Computed values

Compound; Symmetry; Theory; Remark; Result
tetragonal FeMn4Ni4; I4/mmm, #139; PBEsol; "not the ground state; doubtful"; "mass per unit volume 9.092 g/cm^3; average nearest-neighbor distance 2.391 Å; a-axis lattice constant 7.343 Å; lattice parameter c 3.458 Å; mean Mn–neighbor distance (12 nearest neighbors) 2.432 Å"
tetragonal Ti2Pt2SnSi; P-4m2, #115; r2SCAN; -; "mass per unit volume 9.569 g/cm^3; average nearest-neighbor distance 2.593 Å; a-axis lattice constant 4.256 Å; lattice parameter c 6.060 Å; mean Sn-site bond distance (CN = 4) 2.678 Å"
Mg4ZnGa; I422; r2SCAN; -; "mass per unit volume 3.237 g/cm^3; average nearest-neighbor distance 2.783 Å; a-axis lattice constant 6.667 Å; lattice parameter c 5.362 Å; mean Zn-site bond distance (CN = 10) 2.804 Å"
Li2SrSnTeSe3; Cm; r2SCAN; -; "mass per unit volume 4.433 g/cm^3; average nearest-neighbor distance 2.643 Å; a-axis lattice constant 8.531 Å; b-axis length 9.940 Å; lattice parameter c 6.629 Å; lattice parameter β (conventional cell) 128.8 °"